Calculated properties

## Ni$_{2}$La$_{2}$O$_{7}$ (space group #227)
r2SCAN results
average electron effective mass: 1.02 m_0

## ZrAl$_{2}$SrO$_{6}$ (space group #123)
mBJ results
average electron effective mass: 0.82 m_0

## CuAuK$_{4}$AsP (space group #8), at 1 GPa
PBEsol results
average electron effective mass: 0.31 m_0

## Sn$_{6}$H$_{16}$O$_{4}$P$_{2}$ (space group #2)
r2SCAN results
average electron effective mass: 0.57 m_0

## Zn$_{3}$Hg$_{2}$MgTe$_{6}$ (space group #25), at 1 GPa
HLE17 results
average electron effective mass: 0.11 m_0

## MgC2 (space group P42/mnm), +1.5% biaxial strain in the (110) plane
vdW-DF-C09 results
average electron effective mass: 0.43 m_0

## delafossite CuScO$_{2}$ (space group #166), +3% biaxial strain in the (11-20) plane
r2SCAN results
remark: doubtful
average electron effective mass: 0.76 m_0

## MgLi$_{2}$I$_{4}$ (space group #65)
rSCAN results
average electron effective mass: 0.45 m_0

## ZnCd$_{5}$S$_{3}$Se$_{3}$ (space group #156)
r2SCAN+D3(BJ) results
average electron effective mass: 0.13 m_0

## LiIrS2 (space group P-3m1)
PBEsol results
remark: doubtful
average electron effective mass: 0.42 m_0

## Ta$_{3}$Bi$_{4}$LiO$_{14}$ (space group #15)
OFR2 results
average electron effective mass: 1.52 m_0

## C$_{14}$H$_{9}$I (space group #62), at 6 GPa
r2SCAN+D3(BJ) results
average electron effective mass: 0.71 m_0

## Al$_{2}$Ga$_{2}$BP$_{5}$ (space group #160)
PBEsol results
average electron effective mass: 0.23 m_0

## barium metasilicate (BaSiO$_{3}$) (space group #166), +0.75% biaxial strain in the (0001) plane
r2SCAN results
average electron effective mass: 0.41 m_0

## β-trilithium tantalate (space group #15), -1% uniaxial strain along [100]
r2SCAN results
remark: doubtful
average electron effective mass: 1.67 m_0

## Zn$_{2}$SeO (space group #115)
LAK results
average electron effective mass: 0.15 m_0